{"compound": "Pb₅SnSe₄S₂", "space_group": "P2/m, #10", "method": "LDA", "remark": "doubtful: it includes the strain energy of another functional's geometry", "mixing enthalpy with respect to P2/m Pb₅SnS₆ and P2/m Pb₅SnSe₆ [meV/atom]": 9.277}